First-principles data

At the DFT (r2SCAN) level, CrPd₅Te (P4/mmm, no. 123) shows a V/N of 16.9 Å3/atom.